Computed values

Within r2SCAN, Sn2SiGeO8 in Immm (remark: doubtful: it includes the strain energy of another functional's geometry) is found to have an energy of mixing ΔE_mix (reference states: SnGeO₄ and SnSiO₄, both in space group Cmmm) of 3.820 meV per atom.